Calculated properties

rev-vdW-DF2 predicts that the reaction (CH3)3CNH2* → CH3C(CH2)(CH3)NH2* + H* on Ru(0001) precovered with 1.3 dmbd per nm² (1.59 nm² cell, dmbd: 2,3-dimethylbutadiene) (remark: this method missed its lab check on clean surfaces' barriers; the clean surface's cell may differ in width) has an energy of the transition state less that on the clean surface, both relative to the gas of 0.24 eV. HSE06-D3(BJ)//r2SCAN+rVV10 with a ωB97M-V cluster correction gives the reaction In-O-H* + SiCl4 → In-O-SiCl3* + HCl (next cycle's ligand exchange; following O-H* + InMe3 → O-InMe2* + CH4 and then O-InMe2* + H2O → O-InMe(OH)* + CH4 and then O-InMe(OH)* + H2O → O-In(OH)2* + CH4; the grafted In is bonded to one O and one OH of the surface) on α-cristobalite SiO2(101) with 4.9 single silanols per nm² (1.63 nm² cell) (remark: r2SCAN+rVV10 missed its lab check on barriers; a lower path may exist; other bonds change too; the starting surface has a lower form) an activation barrier (from an intermediate) of 1.39 eV, a transition-state energy (relative to the separated reactants) of -0.17 eV and a reverse barrier (from an intermediate) of 1.36 eV. LAK ΔSCF on r2SCAN geometries gives a Zn atom (neighbours O at 1.99, 2.00, 2.04, 2.10 and 2.29 Å; nearest metal Zn at 2.57 Å) in non-crystalline In-Zn oxide of metal composition In:Zn = 1:2 (non-defective cell, melt-quench realization 6) (remark: not checked against measurements; a learned potential made the glass) a core-level Zn 2p binding-energy shift (relative to its element's mean in the defect-free film) of 0.00 eV. optB86b-vdW on r2SCAN geometries gives Ti impurity in Nb₄N₃ (niobium nitride) (space group I4/mmm) (chemical potentials bounded by the elemental phases or spontaneous vacancy formation, competing compounds not considered) (remark: not checked against measurements) an equilibrium activation energy of diffusion as an interstitial, from its most stable site (Nb-rich) of 8.51 eV and an equilibrium activation energy of diffusion as an interstitial, from its most stable site (N-rich) of 10.52 eV. HSE06-D3(BJ)//r2SCAN+rVV10 predicts that the reaction N-Ti(NH2)(NMe2)2* + NH3 → N-Ti(NH2)2(NMe2)* + HNMe2 (co-reactant's ligand exchange; following N-H* + Ti(NMe2)4 → N-Ti(NMe2)3* + HNMe2 and then N-Ti(NMe2)3* + NH3 → N-Ti(NH2)(NMe2)2* + HNMe2; the grafted Ti is bonded to one NH of the surface) on (0001) face of β-Si₃N₄ bearing 6.0 NH₂ and 6.0 NH per 100 Å² (simulation box cross-sectional area: 1.50 nm2) (remark: not checked against measurements) has an adsorption energy before reaction (negative if bound) of -0.34 eV, a reaction energy (from the separated reactants to the separated products) of 0.30 eV, a reaction energy (from the separated reactants to the separated products, at the best site found) of 0.19 eV, a reaction energy (from the separated reactants to the adsorbed products, before desorption) of 0.36 eV and a desorption energy of the gaseous product of -0.06 eV. r2SCAN+rVV10 predicts that a top Ti atom (originally bonded to 4 O and 2 F) carrying 1 NH3 on fluorinated anatase TiO2(101), with 10.3 F per nm² (1.16 nm² cell) has a Bader charge of the Ti atom of 2.40 e, a total Bader charge of the ligands of 0.19 e, an outward displacement of the Ti atom of 0.27 Å, a length of the Ti atom's shortest bond to the surface of 1.89 Å and a number of the Ti atom's remaining bonds to the surface of 5. DD-r2SCAN predicts that a W-site vacancy (VW) in 2H-WSe₂ (net magnetization 2 μB (q = 0), 3 μB (q = -1), metastable geometry for q = 0) (remark: the spin is unsure; such values missed their lab check) has an emission width at 0 K (hole capture at charge -1) of 0.06 eV. ωB97M-V/SMD//B3LYP-D4 predicts that the aqueous oxidation of the Si-H bond of Si-H at a corner of a ten-atom cage cut from silicon and capped with H, as on a (111) face (a cluster model of silicon) by H2O2 with HF (3 further explicit waters, etchant at 1 mol/L, its parts already together, one-step oxidation) (remark: this method missed its lab check; the change with temperature is unreliable) has a Gibbs energy barrier at 80 °C (largest rise from the reactants or any minimum reached first) of 154.8 kJ/mol and a log10 of the Eyring rate per bond in s⁻¹ (80 °C, 1 mol/L of preassociated etchant) of -10.0. r2SCAN on r2SCAN+rVV10 geometries predicts that a Si atom (in ClH2Si; bonded to 2 H and Cl, and to 3 Ta of the surface) of the adsorbed product of the step SiH2Cl2 → SiH2Cl* + Cl* on clean Ta(110) surface (surface coverage 0.81 nm⁻²) (remark: the product may have lower forms) has a Bader charge of Si (ground state) of 1.09 e, a Bader charge of Si (with the core hole, counting its charge) of 0.22 e and an adsorbate's gain of Bader electrons with the core hole (which overstates the charge transfer) of 1.05. rev-vdW-DF2 gives Ag_5 cluster on monolayer MoSe₂ (unreacted adsorbed state) (remark: the same calculation in r2SCAN+rVV10 missed its lab check; the flat form isn't level) an energy of the heaped or upright form less the flat-lying form of -0.03 eV. r2SCAN+rVV10 predicts that o-ZrO₂ (Pca2_1) anion-doped with S on 6.25% of the anion sublattice (relaxed lattice, Zr₃₂O₆₀S₄ simulation cell) has a mean polar displacement of the anions from their fluorite sites of 0.365 Å. PBEsol ΔSCF on r2SCAN+rVV10 geometries gives a C atom (bonded to 3 C and Pt) of intact adsorbed Pt(MeCp)Me3 on clean Co(0001) surface (surface coverage 1.19 nm⁻²) (remark: its lab check passed, but had no case like this; at best metastable, as a reacted form is lower) a core-level C 1s binding energy (from the Fermi level, calibrated to one measured line) of 285.17 eV. DFT-HSE06 gives a Ni atom occupying an Y lattice site (NiY) in cubic Y₂O₃ (space group Ia-3) (at the Y site with 6 O neighbors (average distance 2.28 Å), spin moment 0 μB in the +1 charge state and 1 μB in the 0 charge state) (remark: a lower electronic state was found; the host also self-traps holes; such energies were too low in their lab check) a vertical photoionization energy (hole release from charge +1) of 2.44 eV. r2SCAN+rVV10 on rescaled r2SCAN geometries gives interstitial Cl (Clᵢ) in WN (tungsten nitride) (space group Pm-3m) (Cl kicks out one N and occupies its site, Cl₂ partial pressure of 1 bar, neglecting compound formation) (remark: not checked against measurements; the lowest interstitial has a host atom off its site, which may take a high barrier to reach; in the undisturbed crystal it would dissolve less, bind to vacancies much more strongly and perhaps move faster) a log10 of the solubility in Cl atoms per host atom (100 °C) of -43.0, a log10 of the solubility in Cl atoms per host atom (400 °C) of -25.7 and a log10 of the solubility in Cl atoms per host atom (800 °C) of -17.6. ωB97X-D3(BJ) predicts that the bound adduct of Al(N(CH₃)₂)3 and Br that precedes the gas-phase abstraction to Al(CH₃NCH₂)(N(CH₃)₂)2 + HBr (multiplicity = 2) has an entropy at 298 K and 1 bar relative to the separated reactants of -114.4 J/(mol K), a Al-Br distance (additional bond between the two reactants) of 2.30 Å, a Al-Br Mayer bond order (additional bond between the two reactants) of 1.05, a total Hirshfeld charge on the first reactant's atoms of 0.26 e and a net spin population on the first reactant's atoms of 1.00. r2SCAN+rVV10 on rescaled r2SCAN geometries predicts that interstitial B in TiSi2 (space group Cmcm) (most stable site, B next to 3 Si and 2 Ti, B taken from α-rhombohedral B) (remark: not checked against measurements) has a solution energy (without zero-point energy) of 2.34 eV. harmonic transition-state theory on optB88-vdW//rev-vdW-DF2 predicts that the reaction Ir(EtCp)(chd)* + O* → Ir(EtCp)* + cyclo[CH(O)CHCH2CH2CHCH]* on Ir(100) (chd: 1,3-cyclohexadiene) (remark: the same calculation in rev-vdW-DF2 missed its lab check on barriers; an adsorbed state has a lower form, perhaps behind a barrier; the path may rise further; only an estimate, as no saddle converged) has a log10 of the forward rate constant in s⁻¹ (200 °C, per site at unit coverages) of -4.8, a log10 of the forward rate constant in s⁻¹ (300 °C, per site at unit coverages) of -1.9 and a log10 of the forward rate constant in s⁻¹ (400 °C, per site at unit coverages) of 0.2. r2SCAN on r2SCAN+rVV10 geometries predicts that a Zn atom (bonded to 2 C, and to O of the surface) of intact adsorbed ZnEt2 on monoclinic HfO₂(001) after fluorination, with 7.6 F atoms/nm² in bridge sites (surface coverage 0.95 nm⁻²) (remark: one of several forms of this termination; the surface is metastable, as it has a lower form) has a Bader charge of Zn (ground state) of 0.92 e, a Bader charge of Zn (with the core hole, counting its charge) of 1.48 e and an adsorbate's gain of Bader electrons with the core hole (which overstates the charge transfer) of 0.16. LAK on r2SCAN geometries gives a Ga atom (neighbours O at 1.86, 1.88, 1.90, 2.00 and 2.15 Å; nearest metal Ga at 2.96 Å; 2.19 Å from the defect) at an O vacancy (charge +2; the missing O was bonded to 3 In and 1 Ga; nearest metals In at 2.0 Å, In at 2.0 Å, Ga at 2.2 Å, In at 2.6 Å and Ga at 3.7 Å) in non-crystalline In-Ga oxide of metal composition In:Ga = 3:1 (remark: such values missed their lab check; a learned potential made the glass; the sign means little, as η is near 1) a quadrupole coupling C_Q of ⁷¹Ga of 13.3 MHz and a field-gradient asymmetry η of 0.97. r2SCAN+rVV10 gives S at the O site near the interface of a-HfO₂ on ML MoS₂ (site in the amorphous HfO₂ film, 1.4 Å off interface 2, CN = 3 (Hf)) (remark: one site in one model; a metastable level in HSE06; the glass itself may hold the carrier; includes a wider rearrangement of the stack; the same calculation in HSE06 missed its lab check) a transition level above valence band of monolayer MoS2 (+1/0) of 0.48 eV. DFT-r2SCAN predicts that Ta impurity in ZrSi₂ (zirconium silicide) (space group Cmcm) (chemical potentials bounded by the elemental phases or spontaneous vacancy formation, competing compounds not considered) (remark: not checked against measurements) has an equilibrium activation energy of diffusion as an interstitial, from its most stable site (Zr-rich) of 3.91 eV and an equilibrium activation energy of diffusion as an interstitial, from its most stable site (Si-rich) of 5.33 eV. r2SCAN+rVV10 gives the reaction Si-C + CH3OH → Si-OCH3 + H-C of one molecule with one Si-C bond in amorphous SiOCN with 11% H (modelled as Si40O40N18C10H14) (at one 1.98 Å bond picked for a low transition state and for a low product, with the attacked Si bonded to 2 O, 1 N and 1 C, and the leaving C to 2 H and 2 Si at angles of 97°, 109° and 140° to the bond, at the transition state) (remark: the glass is a bond-switching model) a Bader charge of the attacked Si of 3.06 e, a Bader charge of the leaving C of -1.21 e, a Bader charge of the molecule's O of -1.32 e and a Bader charge of the transferred H of 0.67 e. r2SCAN with HSE06 band edges predicts that a B atom occupying a Se lattice site (BSe) in ordered Mg₀.₁₂₅Zn₀.₈₇₅Se (space group F-43m) (ordered alloy, 16e site, 4 Zn neighbours at a mean 2.47 Å, most favourable growth conditions, Δμ_B = -0.01 eV and Δμ_Se = -1.7 eV relative to the elements) (remark: not checked against measurements) has a formation energy with Fermi level at valence band top (charge +3) of 1.87 eV, a formation energy with Fermi level at valence band top (charge +2) of 2.77 eV, a formation energy with Fermi level at valence band top (charge +1) of 3.54 eV, a formation energy with Fermi level at valence band top (charge 0) of 4.34 eV, a formation energy with Fermi level at valence band top (charge -1) of 5.48 eV and a formation energy with Fermi level at valence band top (charge -2) of 7.37 eV. B2GP-PLYP-D3(BJ)//ωB97X-D3(BJ) gives gaseous MnCp(CO)(N2) (name: carbonyl(cyclopentadienyl)(dinitrogen)manganese) (remark: the singlet is spin-contaminated, so the true gap may differ much; a ground state's spin is unsure; spin-contaminated) an electronic energy of the singlet relative to the triplet of -0.18 eV. PBEsol on HSE06 geometries gives a pair made of interstitial H and a S atom occupying a N lattice site (Hᵢ–S_N) in BN (space group F-43m) (charge +1, spin 1/2, about Cs symmetry, nucleus: B with 1 H at 1.34 Å, 2 N at 1.46 Å and 1 S at 1.72 Å, with the most spin) (remark: this charge is never the stable one) an isotropic ¹¹B hyperfine coupling a of 27.9 MHz, an axial ¹¹B hyperfine coupling b (A∥ = a + 2b) of 39.5 MHz, a quadrupole coupling eQVzz/h of ¹¹B of 0.94 MHz and a net spin on the atom (in its Voronoi cell) of 0.348 electrons. PBEsol on r2SCAN+rVV10 geometries gives a shorted metal-ferroelectric-metal structure of Pca2_1 HfO₂(111) with Ru(0001) as top and bottom electrodes (6 cation planes thick, hcp Ru strained to fit the film, abrupt single-domain model, polarization counted from cubic fluorite, with 1/2 H added for each outermost cation at its top interface, polarized away from the top interface) (remark: not checked against measurements; includes any change in the interface's reconstruction) an energy change from the stoichiometric interface (relative to H2 at 0 K, uncorrected) of -0.38 eV per H added. PBEsol on HSE06 geometries predicts that the Sb–vacancy pair (E center) (VGe–SbGe) in diamond-cubic Ge (at the measured lattice, charge -2, spin 1/2, about Cs symmetry, nucleus: Ge with 4 Ge at 2.45 to 2.46 Å, 4.28 Å from the atom with the most spin, mean of 2 alike) (remark: probably depends on the cell's size) has a net spin on the atom (in its Voronoi cell) of 0.017 electrons. r2SCAN molecular dynamics predicts that the recoil ejection of O from the surface of bare bixbyite In2O3(111) (kick 50° from the outward normal at a random open azimuth to the O atom, which has 3 O-In bonds to the surface and is outermost, 1.78 nm² cell at 0 K) (remark: not checked against measurements; not converged with the k-mesh; a weaker kick sends it skimming sideways, and might free it in the end) has a threshold recoil energy of 7.64 eV and a ratio of the threshold recoil energy to the frozen-atom removal energy of 1.28. DFT-r2SCAN predicts that Ag on Al's site in luzonite Ga3AlAs4 (space group P-43m) (an ordered alloy) (remark: this charge state isn't settled) has a distance from the Ag atom to its nearest neighbour, As (charge 0) of 2.51 Å and a displacement of the Ag atom from the lattice site (charge 0) of 0.08 Å. DFT-HSE06 predicts that B on Si's site next to B on Si's site in Si2N2O (space group Cmc21) (charge -1, spin 1/2, about C1 symmetry, nucleus: O with 1 B at 1.46 Å and 1 Si at 1.61 Å, 2.47 Å from the atom with the most spin) has a principal ¹⁷O hyperfine value (smallest in size) of -16.6 MHz, a principal ¹⁷O hyperfine value (middle in size) of -16.7 MHz, a principal ¹⁷O hyperfine value (largest in size) of -32.0 MHz and a core-polarization part of the isotropic ¹⁷O hyperfine coupling of 3.71 MHz. DFT-r2SCAN predicts that a Zn atom (bonded to 4 O; 3.50 Å from the defect) at interstitial H (charge -1; as H on metal; nearest metals Zn at 1.6 Å, Zn at 1.7 Å, Zn at 2.0 Å, Zn at 2.7 Å and Zn at 3.4 Å) in amorphous Ga-Zn oxide (Ga:Zn = 1:2) (remark: not checked against measurements; a learned potential made the glass; usually not the lowest form at this charge; without the cell's charged background, about 0.2 eV higher per unit of positive charge; with the core hole its sign may differ) has an initial-state Zn 1s binding-energy shift (relative to its element's mean in the defect-free film) of 0.25 eV and an initial-state Zn 1s binding-energy shift (relative to the same atom without the defect) of -0.06 eV. DFT-HSE06 gives the V_O + 2H defect close to the Al₂O₃/GaN(0001) interface (Al₂O₃/GaN interface #1 (Ga-polar, (0001)), 0.8 Å on the amorphous Al₂O₃ side) (remark: one site in one model; shallow levels aren't counted; the passivant doesn't stay bonded at the defect; a nearby site is lower; a lower state of another sort isn't counted) a stable charge with the Fermi level at the VBM of GaN of 4 e and a stable charge with the Fermi level at the CBM of GaN of 0.00 e.